First-principles data

PET-MAD-S 1.6+D3(BJ) (machine-learned potential) gives Al4B4N4SbAs3 (P-6m2) (remark: doubtful: the cell and its end members may not have kept one structure) a formation energy referenced to the P6̄m2 phases of AlBNAs and AlBNSb of -1.112 meV/atom.

PBE+D3(BJ) predicts that hexagonal Al₄AsB₄N₄Sb₃ (P6̄m2) (remark: doubtful: the cell and its end members may not have kept one structure) has a formation energy referenced to the P6̄m2 phases of AlBNAs and AlBNSb of -0.940 meV/atom.